[PBE] TaC (tantalum(IV) carbide) (space group #156): mean density of states in a window of roughly ±0.2 eV centred on EF = 0.453 states/eV per atom